Computed values

atomic Cl adsorbed on Si-terminated Mo3Si(110) precovered with 5.9 Si per nm², supercell area of 1.35 nm² | rev-vdW-DF2 | shortest Cl-Si distance (adsorbate Cl, surface Si) 2.12 Å